Computed values

An O atom (bonded to 1 In, 1 Ga and 1 Zn; 2.46 Å from the defect) at interstitial H (charge +1; as a hydroxyl; nearest metals Zn at 2.4 Å, Zn at 2.4 Å, Ga at 2.7 Å, In at 2.9 Å and Zn at 3.4 Å) in low-density amorphous InGaZnO4 (4.75 g/cm³) was studied in r2SCAN (remark: not checked against measurements; a learned potential made the glass; without the cell's charged background, about 0.2 eV higher per unit of positive charge; with the core hole its sign may differ), where its initial-state O 1s binding-energy shift (relative to its element's mean in the defect-free film) equals 0.44 eV and its initial-state O 1s binding-energy shift (relative to the same atom without the defect) equals 0.27 eV.